Q: What does r²SCAN give for SrYb3O4 (space group Pm-3m)?
A: The magnetization M is 0.00 μB per atom.

Q: What does r²SCAN+rVV10 give for Br₆CuTi (space group No. 2) (remark: the magnetic order is undecided)?
A: The maximum atomic magnetic moment μ_max is 0.49 Bohr magnetons, the μ_0M is 0.05 T and the magnetic energy difference ΔE = E_other − E_FM (lowest-energy other order) is 0.0 meV per magnetic atom.

Task: estimate the HSE result for Sr3CdCl8 (space group R-3m).
Answer: calculated smallest valence-to-conduction band separation at the same k-point 4.93 eV

Task: estimate the r²SCAN+U result for CoFeLaO₆Sr (space group No. 216).
Answer: magnetization M 0.60 μB per atom

Task: estimate the GGA-PBE result for Ga₃Mn₁₅Sb₂ (space group No. 139).
Answer: maximum atomic magnetic moment μ_max 3.08 Bohr magnetons, μ_0M 0.28 T, absolute value of the spin polarization at E_F 46 % and magnetic energy difference ΔE = E_other − E_FM (lowest-energy other order) -113 meV per magnetic atom

Q: What does r²SCAN give for ordered Sr₀.₅Ca₁.₅Sn (space group No. 122)?
A: The calculated electronic band gap is 0.84 eV.

Task: estimate the r²SCAN+U result for La₂Mn₂O₁₀Sr₅ (space group No. 166).
Answer: D_calc 5.28 g/cm3 and energy above the lowest-energy combination of other phases 42 meV atom⁻¹

Task: estimate the GGA-PBE result for As₂HoLi (space group No. 129).
Answer: atomic volume 19.5 Å3/atom

Task: estimate the r²SCAN+D4 result for CH₃PCl₃ (space group No. 8).
Answer: heat of formation -0.52 eV per atom

Task: estimate the r²SCAN+U+rVV10 result for Li₂O₅Si₂ (space group No. 37).
Answer: calculated electronic band gap 5.88 eV

Q: What does r²SCAN+D4 give for TiIBr2 (space group Cmcm) (remark: the magnetic order is undecided)?
A: The maximum atomic magnetic moment μ_max is 0.90 Bohr magnetons, the μ_0M is 0.09 T and the magnetic energy difference ΔE = E_other − E_FM (lowest-energy other order) is 1 meV per magnetic atom.

Task: estimate the r²SCAN result for Ag3SrTa3O10 (space group Fmm2).
Answer: magnetization M 0.00 μB per atom

Task: estimate the GGA-PBE result for B₂CEuNi₂ (space group No. 139).
Answer: atomic volume 11.3 Å3/atom

Task: estimate the r²SCAN result for CoCr₃S₆ (space group No. 148).
Answer: atomic volume 16.4 Å3/atom

Q: What does r²SCAN give for LaO₁₂Ta₃W (space group No. 6)?
A: The heat of formation is -3.05 eV per atom.

Task: estimate the r²SCAN+rVV10 result for AsBiFr₂Sr₂ (space group No. 11).
Answer: D_calc 5.96 g/cm3 and energy above the lowest-energy combination of other phases 33 meV atom⁻¹

Task: estimate the r²SCAN+rVV10 result for Mg₂Sb₂Zn (space group No. 156).
Answer: atomic volume 24.4 Å3/atom

Task: estimate the HSE result for Br₆ClHf₂ (space group No. 12).
Answer: calculated electronic band gap 1.27 eV

Q: What does GGA-PBEsol give for NaGeAsO5 (space group C2/c)?
A: The D_calc is 4.74 g/cm3.

Q: What does PBEsol+DMFT at 600 K give for AlCoGaO₄ (space group No. 74) (double counting: following, kelvin: 600)?
A: The mean persistent Co moment (DMFT) is 2.9 Bohr magnetons.

Task: estimate the r²SCAN+U result for B₂FeO₄ (space group No. 20).
Answer: heat of formation -2.30 eV per atom

Task: estimate the PBEsol, quasi-harmonic to first order result for LiLuS₂ (space group No. 166).
Answer: α_L (directional mean, 300 K, PBEsol) 21.2 ×10⁻⁶ K⁻¹, mode-averaged Grüneisen parameter at 300 K calculated with the PBEsol functional 1.61, (1/a)(da/dT) at 300 K from PBEsol 16.2 ×10⁻⁶ K⁻¹, CTE along b at 300 K (PBEsol) 16.2 ×10⁻⁶ K⁻¹ and PBEsol thermal expansion coefficient of lattice parameter c at T = 300 K 31.1 ×10⁻⁶ K⁻¹

Task: estimate the r²SCAN result for Ag₂AuBi₃Sr₃ (space group No. 194).
Answer: calculated electronic band gap 0.00 eV

Task: estimate the r²SCAN result for Fe₃N₂NaO₂ (space group No. 4).
Answer: maximum atomic magnetic moment μ_max 3.42 Bohr magnetons, μ_0M 0.00 T and magnetic energy difference ΔE = E_other − E_FM (lowest-energy other order) -627 meV per magnetic atom

Q: What does r²SCAN+rVV10 give for Rb2TiI6 (space group Fm-3m)?
A: The atomic volume is 39.8 Å3/atom.

Task: estimate the r²SCAN, harmonic result for Al₃Ni₂Sc (space group No. 191) (element: Sc).
Answer: r2SCAN frequency of the lowest optical mode at Γ (negative values denote imaginary frequencies) 119 cm-1, highest optical phonon frequency at the Gamma point calculated with r2SCAN without LO/TO splitting 410 cm-1, min. cell-doubling phonon freq. (r2SCAN, imaginary as negative) 79 cm-1, r2SCAN most negative phonon frequency (0 if no imaginary modes) 0 cm-1, maximum phonon frequency (r2SCAN) 441 cm-1 and mean phonon wavenumber at the r²SCAN level 239 cm-1

Task: estimate the r²SCAN result for Al₂Co₂Cr₇S₁₆ (space group No. 160).
Answer: atomic volume 17.8 Å3/atom

Task: estimate the GGA-PBE result for CeCu₂Ge₂ (space group No. 139).
Answer: compression modulus 96 GPa

Q: What does r²SCAN+U give for ClCr₂F₅ (space group No. 109)?
A: The magnetization M is 0.00 μB per atom.

Task: estimate the r²SCAN result for BaCeO₃ (space group No. 74).
Answer: magnetization M 0.00 μB per atom

Task: estimate the r²SCAN+U result for CrK₂O₆Re (space group No. 146).
Answer: atomic volume 14.3 Å3/atom

Task: estimate the HSEsol result for LiRbS₄Zn₃ (space group No. 160).
Answer: calculated smallest valence-to-conduction band separation at the same k-point 2.96 eV, D_calc 3.79 g/cm3 and energy above the lowest-energy combination of other phases 55 meV atom⁻¹